First-principles data

harmonic transition-state theory on rev-vdW-DF2 gives the reaction HCOOH* → HCOO* + H* on Ir(211) precovered with 1.6 (Cp) per nm² (1.82 nm² cell) (remark: this method missed its lab check on clean surfaces' barriers; any barrier to entering the layer is left out) a log10(reaction probability per collision from the gas) at 300 °C, site blocking by the layer ignored of 0.0.

rev-vdW-DF2 predicts that the band of the C-C stretch of CH bonded to two C and Hf (the lower in wavenumber of 2 such; one mode per cell) at the reacting site after the step O-H* + Hf(MeCp)2Me(OMe) → O-Hf(MeCp)Me(OMe)* + MeCpH on SiO2(101) (α-cristobalite, 4.9 single silanols/nm²) (1.6 nm² cell) (remark: not checked against measurements; the product may have lower forms) has an IR band intensity per simulation cell (electric field along the surface normal) of 0.0 km/mol.

optB88-vdW//rev-vdW-DF2 predicts that CH2CHCH(a) → CHCHCH(a) + H(a) on the Al-terminated (10-11) face of Ni2Al3 (remark: not checked against measurements) has a ΔE_rxn (species adsorbed separately) of -0.31 eV.

RPBE//r²SCAN+rVV10 predicts that the etch step *OH + *OH → *O + H2O(g) (H2O forming from OH and a neighbouring OH; once the site has reacted with 2 HBr) on bare (110) facet of RuO2 (1.18 nm² cell) (remark: not checked against measurements; a better way to the gas may need less; its electronic state is in doubt; r2SCAN+rVV10's magnetism here may be an artefact) has a desorption energy of the gaseous reaction product of 1.10 eV.

harmonic transition-state theory on RPBE//rev-vdW-DF2 gives the reaction CH* → C* + H* on Co/Si-terminated CoSi(100) precovered with 15.4 Si per nm² (1.17 nm² cell) a log10(kf/s⁻¹) at 200 °C of -7.7, a log10(kf/s⁻¹) at 300 °C of -4.0 and a log10(kf/s⁻¹) at 400 °C of -1.4.

finite-field PBEsol predicts that those unreacted O-H bonds that were held in place (1 per cell) around the step O-H* + SiMe3(NMe2) → O-SiMe3* + HNMe2 on Si0.5Ge0.5(100) with OH on the Si atom and H on the Ge atom of every dimer, alternating sides along the row (1.2 nm² cell) (remark: not checked against measurements; one random arrangement of the alloy; the product may have lower forms; each bond is taken as a local mode) has an integrated molar absorption coefficient summed over their IR stretching bands (after the step, field normal to the surface) of 12 km/mol.

DFT (PBEsol) predicts that Al interstitial migration in Si2N2O (Cmc2_1) (path: the lowest for long-range travel along one line, charge +3) (remark: not checked against measurements) has a diffusion energy barrier of 0.79 eV, a migration volume (positive if pressure raises the barrier) of 17.6 Å^3, a dE_m/dε for in-plane biaxial strain, (001) plane (ε > 0 in tension) of -193 meV/% and a change in migration barrier per unit tensile strain, uniaxial stress along [100] of 61 meV/%.

TASK predicts that an O vacancy near the interface of amorphous ZrO2 on amorphous Al2O3 (0.0 Å into the amorphous Al2O3 from interface 1, at a site bonded to 2 Al + 1 Zr) (remark: one site in one model; not converged with the cell's size; an unsure charge correction; the same calculation in HSE06 missed its lab check) has a defect level (+1/0) above EV of a-ZrO2 of 3.60 eV.

r²SCAN on r²SCAN+rVV10 geometries predicts that a surface O atom (bonded to H and 2 Al, and to Al of the adsorbate; donating 2 H bonds to O; level with the adsorbate-free surface's top heavy atom; one of 2 alike) beside the adsorbed product of the step O-AlMe2* → O-Al(CH2)* + CH4 (earlier: AlMe3 monomer binds at O-H and loses Me as CH4) on hydroxylated α-Al2O3(0001) surface with 15.3 bridging OH groups per nm² (coverage 0.73 per nm²) (remark: the product may have lower forms) has an initial-state Bader charge of O (no core hole) of -1.57 e, a net Bader charge of the core-ionized oxygen atom, core-hole charge included of -0.98 e and an initial-state ΔBE(O 1s) range across like atoms (max − min) of 0.30 eV.

r²SCAN+rVV10 predicts that one Sr adatom on free-standing monolayer 1T-PtSe2 with one Pt vacancy (at the transition state for passing through) has a deformation energy of the sheet of 1.47 eV.

RPBE on r²SCAN+rVV10 geometries predicts that a zero-bias junction of FE Hf0.5Zr0.5O2(001) (Pca2_1) with Ti-terminated TiN(111) on both sides (8 cation planes thick, ordered alloy, rock-salt TiN strained to fit the film, single domain, polarization counted from cubic fluorite, with Ge in place of all the outermost cations at its top interface, polarized away from the top interface) (remark: the same calculation in HSE06 missed its lab check; an interface reacted; the film became distorted at an interface) has a φBn at the interface where P points from the electrode into the film of 2.15 eV, a Schottky barrier for electrons ΦBn (P toward the contact) of 0.41 eV, a Φp (P pointing away from the interface) of 2.03 eV and a hole Schottky barrier height with polarization pointing toward the interface of 3.78 eV.

DFT (PBEsol) gives the band of the antisymmetric Hf-Cl stretch of Cl bonded to Hf (one mode per cell) at the reacting site after the step S-H* + HfCl4 → S-HfCl3* + HCl on ZnS(110) (B3 structure) with a partially dissociated H2S layer (1:1 with surface Zn, one-third present as SH + H) (1.2 nm² cell) (remark: not checked against measurements; the product may have lower forms; rough, from few k-points) an IR intensity per cell summed over both in-plane directions of 170 km/mol.

ωB97M-V/SMD//B3LYP-D4 predicts that the third transition state in the aqueous cleavage of the Hf-O bond of Hf(OSiH3)2(OH)-OSiH3 (a cluster model of a silicate of Hf) by HF (3 further explicit waters, etchant at 1 mol/L, a path on which the metal first binds the new group; at this point: Hf-O breaks) has a Wiberg bond order (WBO) of the hafnium–oxygen bond to the leaving group of 0.10, a net atomic charge of the hafnium centre from intrinsic atomic orbitals of 1.74 e and an IAO atomic charge on the departing O atom of -0.88 e.

r2SCAN meta-GGA gives Ca on Ga's site next to Si on Ga's site in wurtzite GaN (P63mc) (net spin 1 μB at charge +1 and 0 μB at charge 0) (remark: one charge would lose its carrier to a band) a generalized coordinate change ΔQ, charge states +1/0 of 0.94 amu^½ Å and a largest shift in atomic position between the relaxed +1 and 0 charge states of 0.08 Å.

transition-state theory with Eckart tunneling on PW6B95-D3(BJ)//ωB97X-D3(BJ) predicts that the gas-phase reaction In(CH3)2(NH2) + NH3 → In(CH3)(NH2)2 + CH4 (remark: the same calculation in ωB97M-V missed its lab check on rates) has a base-10 logarithm of the limiting high-pressure rate constant k∞ in cm³ molecule⁻¹ s⁻¹ at 100 °C of -26.2, a base-10 logarithm of the limiting high-pressure rate constant k∞ in cm³ molecule⁻¹ s⁻¹ at 200 °C of -23.7, a base-10 logarithm of the limiting high-pressure rate constant k∞ in cm³ molecule⁻¹ s⁻¹ at 300 °C of -22.0 and a base-10 logarithm of the limiting high-pressure rate constant k∞ in cm³ molecule⁻¹ s⁻¹ at 400 °C of -20.6.

DD-r²SCAN predicts that substitutional Mg on the In site neighboring substitutional Sn on the In site in bixbyite In2O3 (in its lowest form at each charge) (remark: not checked against measurements) has a relaxation volume in charge state 0 of -6.4 Å^3, a lower bound over defect orientations of the formation energy change per unit tensile biaxial strain in the (001) plane, defect charge 0 of 73 meV/%, a max. slope of formation energy vs. (001) biaxial tensile strain across orientational variants of the defect, charge 0 of 75 meV/%, a strain sensitivity of the defect formation energy under [110] uniaxial tensile stress, signed minimum over orientations (q = 0) of 10 meV/% and a maximum ∂E_form/∂ε over orientations, uniaxial tension along [110] with lateral relaxation, charge state 0 of 41 meV/%.